Compound & Space group & Case & Functional & Remark & Result & measured \\
\hline
tetragonal Pd$_{11}$S$_{2}$ & #115 & - & r²SCAN & - & calculated density 9.88 g/cm3; E$_{hull}$ (compound itself excluded from the hull) 77 meV per atom; E$_{coh}$ 4.00 eV/atom & - \\
monoclinic VS & #12 & - & r2SCAN+rVV10 & - & calculated density 4.35 g/cm3; E$_{hull}$ (compound itself excluded from the hull) 99 meV per atom; E$_{coh}$ 5.24 eV/atom & VS (phase not stated): density 4.89 g/cm³ (specific gravity) \\
orthorhombic Cs$_{2}$LiGaAs$_{2}$ & #72 & (010) surface plane & DD-RSH-CAM, as a correction to r2SCAN+rVV10 & - & ionization energy (IE) calculated with the DD-RSH-CAM hybrid functional 1.76 eV; DD-RSH-CAM electron affinity -0.22 eV & - \\
rhombohedral Ba$_{2}$Nd$_{2}$Bi$_{3}$ & #166 & - & r2SCAN+rVV10 & - & shear modulus 12 GPa; elastic modulus 30 GPa & - \\
monoclinic AlO$_3$Ti & #9 & ion: O, by: vacancy, directions: 1 & r2SCAN+U (on a learned potential's structures, which DFT didn't relax again where its forces were small, with any size correction from that potential's own relaxations) & here with no correction for the supercell's size & activation energy for oxygen migration by the vacancy mechanism along the most favourable path 0.75 eV & - \\
tetragonal ZrCoNiGaAl$_{4}$ & #107 & (001) surface plane, slab: large & r²SCAN & - & r2SCAN-calculated hydrogen adsorption energy ΔE_H -0.58 eV; r2SCAN-calculated nitrogen adsorption energy ΔE_N -1.92 eV; difference in adsorption energies (H minus N) at the r²SCAN level 1.34 eV & - \\
trigonal CaMg$_{2}$Zr$_{3}$N$_{6}$ & #164 & (01$\bar{1}$3) surface plane & r²SCAN & - & γ$_{surf}$ 1.40 J m⁻² & - \\
trigonal NiCuSb$_{2}$ & #164 & - & r²SCAN & - & magnetic moment per atom 0.00 Bohr magnetons per atom & - \\
orthorhombic GeTeSe & #24 & - & r2SCAN+rVV10 & - & formation enthalpy -0.15 eV/atom & - \\
rhombohedral Sc$_{2}$MgHfGa$_{2}$B$_{7}$ & #166 & - & r²SCAN & - & calculated density 5.66 g/cm3; E$_{coh}$ 5.70 eV/atom; electronic DOS g(E$_{F}$) 0.217 per eV per atom & - \\
orthorhombic VMn$_{8}$Si$_{2}$B$_{9}$ & #63 & - & r²SCAN & the magnetic order is undecided & maximum atomic magnetic moment μ$_{max}$ 2.32 μ_B; energy of the lowest non-ferromagnetic order relative to the ferromagnetic state -12 meV per magnetic atom & - \\
tetragonal HgZn$_{4}$BeTe$_{6}$ & #113 & - & r2SCAN+rVV10 & - & calculated density 6.12 g/cm3; E$_{hull}$ (compound itself excluded from the hull) 7 meV per atom; E$_{coh}$ 2.65 eV/atom & - \\